First-principles data

[dielectric-dependent r²SCAN hybrid on r²SCAN geometries] AsGa [F-43m], Al substituting for Ga at the As core of a 90° Shockley partial, Burgers vector 1/6⟨112⟩, line along ⟨110⟩, glide plane (111), core structure: glide set, with the double-period reconstruction, one defect per 16.0 Å of line (remark: the same calculation in r2SCAN missed its lab check in Si; only the best place tried, as it's hardly bound or is repelled): dislocation binding energy of the defect with charge 0, positive if attractive = 0.02 eV
[dielectric-dependent r²SCAN hybrid on r²SCAN geometries] CSi [P63mc], Sc_Si at the Si core of the basal-plane 90° Shockley partial dislocation, 4H polytype, Burgers vector 1/3⟨1-100⟩, line along ⟨11-20⟩, glide plane (0001), core structure: glide set, with the double-period reconstruction, one defect per 12.3 Å of line (remark: the same calculation in r2SCAN missed its lab check in Si): dislocation binding energy of the defect with charge -1, positive if attractive = 1.53 eV
[HSE06 on r²SCAN geometries] Si [Fd-3m], interstitial Zr at the 90° Shockley partial, Burgers vector 1/6⟨112⟩, line along ⟨110⟩, glide plane (111), core structure: glide set, with the single-period reconstruction, one defect per 15.4 Å of line (remark: the same calculation in r2SCAN missed its lab check; the clean core has a lower form, which was corrected for): dislocation binding energy of the defect with charge +1, positive if attractive = 1.25 eV, dislocation binding energy of the defect with charge 0, positive if attractive = 1.62 eV